Simulation summary

With HSE06-D3(BJ)//r2SCAN+rVV10, we obtain for the etch step (*Si)2SiCl2 + Cl(g) → (*Si)SiCl3 + *Si• (Cl• breaking the Si-Si back bond; once the site has reacted with 1 HCl) on Si(100)-(2×1), with one H on each dimer atom (1.18 nm² cell) (remark: not checked against measurements; its electronic state is in doubt; the radical is already chemically bound; without the halogen atom's spin-orbit coupling) an adsorption energy E_ads prior to reaction, with negative values for exothermic adsorption of -1.10 eV. With rev-vdW-DF2//r2SCAN+rVV10, we obtain for the etch step (*O)3Si(OH) + H2O(g) → (*O)2Si(OH)2 + *OH (H2O breaking the Si-O back bond) on amorphous SiO2 with 1.4 free OH per nm² (at the Si that starts bonded to O at 1.62, O at 1.64, O at 1.64 and O at 1.66 Å, whose 1.66 Å bond breaks, 1.45 nm² cell) (remark: not checked against measurements; one patch of a glass that a learned potential made; one site of one small amorphous model; the surface is metastable, as it has a lower form) an adsorption energy ΔE_ads of the unreacted species (more negative = more strongly bound) of -1.00 eV.